{"compound": "B2 TiRu", "space_group": "Pm-3m", "system": "neutral Ti vacancy, 32-atom cell, Ti-rich", "method": "PBE", "energy of formation [eV]": 3.86}
{"compound": "Al7Ni", "space_group": "Fmmm", "method": "PBE", "electronic density of states near the Fermi level (within about 0.4 eV) [states/eV per atom]": 0.379}
{"compound": "MgZn5S4Te2", "space_group": "P3m1", "system": "N substituting for S (site 1 of 4), 25% N", "method": "PBEsol", "lattice parameter along the a axis [Å]": 3.958, "unit-cell parameter c [Å]": 19.91, "mean dopant–neighbour distance over the 4 closest atoms [Å]": 2.319, "ΔV_atom/V_atom [%]": -4.251}
{"compound": "(10-10)-oriented wurtzite BP surface", "system": "slab thickness = 11.0 Å", "method": "PBEsol", "surface energy [J/m2]": 1.66}
{"compound": "Ti2Te2P", "system": "nanosheet", "method": "r2SCAN", "electronic density of states near the Fermi level (within about 0.4 eV) [states/eV per atom]": 0.403}
{"compound": "rutile-type SiO2", "system": "nitrogen replacing oxygen, sublattice concentration 1/16", "method": "PBE", "total spin magnetic moment of the cell [μB]": 1, "highest spin magnetic moment among all atomic sites [μB]": 0.556}
{"compound": "SnTi2HfO8", "space_group": "Imm2", "method": "RPBE", "volume [Å³ per atom]": 12.0}
{"compound": "ordered Sr0.75Ca0.25Mg2", "space_group": "P3m1", "method": "PBEsol", "electronic density of states near the Fermi level (within about 0.4 eV) [states/eV per atom]": 0.725, "alloy formation enthalpy from the P63/mmc parent compounds CaMg2 and SrMg2 [meV/atom]": 2.407}
{"compound": "3R-InSe", "system": "gallium replacing indium (site 1 of 2), sublattice concentration 1/14", "method": "PBE+D3(BJ)", "remark": "doubtful", "substitution energy [eV]": -0.09}
{"compound": "chalcopyrite GaAgSe2", "method": "TPSS", "computed Eg [eV]": 0.52, "measured": "band gap = 1.83 eV (direct)"}
{"compound": "ordered W0.5Mo0.5O3", "space_group": "Pmn21", "system": "nanosheet, 1 layer thick", "method": "PBE", "remark": "doubtful: it includes the strain energy of another functional's geometry", "E_f [eV/atom]": -1.99}
{"compound": "ordered Sr0.5Ca0.5IrO3", "space_group": "Amm2", "method": "SevenNet-l3i5 (machine-learned potential)", "E_f [eV/atom]": -1.65}
{"compound": "Si", "space_group": "C2/m", "system": "neutral monovacancy (site 3 of 4), supercell of 48 atoms", "method": "HSE06", "highest spin magnetic moment among all atomic sites [μB]": 0.021}
{"compound": "ordered ZnS0.5Se0.5", "space_group": "P3m1", "system": "neutral vacant sulfur site (site 1 of 3), 36-atom supercell, elemental reference states", "method": "PET-OMat-S (machine-learned potential)", "energy of formation [eV]": 3.56}
{"compound": "Si3Ge", "space_group": "Cc", "system": "(010) surface, 6.7 Å film, hydrogen-capped", "method": "PET-OMAD-S (machine-learned potential)", "surface formation energy with respect to the bulk and H2 molecules [J/m2]": 0.152}
{"compound": "(100)-oriented ordered Ta0.5Nb1.5VC3 surface", "space_group": "C2/m", "system": "slab thickness = 13.8 Å", "method": "r2SCAN", "work function [eV]": 4.06}
{"compound": "NiZnSn2", "space_group": "P-3m1", "system": "(10-10) surface, 14.4 Å film", "method": "r2SCAN", "electronic density of states near the Fermi level (within about 0.2 eV) [states/eV per atom]": 0.404}
{"compound": "RhCo2", "space_group": "Immm", "system": "(010) surface, 5.4 Å film", "method": "LDA", "electronic density of states near the Fermi level (within about 0.2 eV) [states/eV per atom]": 2.035, "spin polarization near EF [%]": -55.46, "highest spin magnetic moment among all atomic sites [μB]": 1.874}
{"compound": "(110)-oriented AlTa surface", "space_group": "P4/mmm", "system": "slab thickness = 6.0 Å", "method": "PBEsol", "work function [eV]": 4.20}
{"compound": "MnLiF3", "space_group": "R-3", "method": "r2SCAN", "lattice parameter along the a axis [Å]": 5.226, "unit-cell parameter c [Å]": 13.88}
{"compound": "Pt5InP", "space_group": "P4/mmm", "method": "revPBE", "electronic density of states near the Fermi level (within about 0.4 eV) [states/eV per atom]": 0.247}
{"compound": "Li2SbNbO6", "space_group": "R-3", "system": "(11-20) surface, 5.2 Å film", "method": "PBE", "⟨dNN⟩ [Å]": 1.918, "z_max − z_min of the slab's atomic positions [Å]": 4.840, "shortest interatomic distance [Å]": 1.776}
{"compound": "(100)-oriented AlGa2AsSb2 surface", "space_group": "Imm2", "system": "slab thickness = 8.6 Å", "method": "LAK", "IP [eV]": 4.85}
{"compound": "(010)-oriented PtHfSi2 surface", "space_group": "Pmn21", "system": "slab thickness = 11.5 Å", "method": "PBE", "⟨dNN⟩ [Å]": 2.541, "z_max − z_min of the slab's atomic positions [Å]": 10.17, "shortest interatomic distance [Å]": 2.364}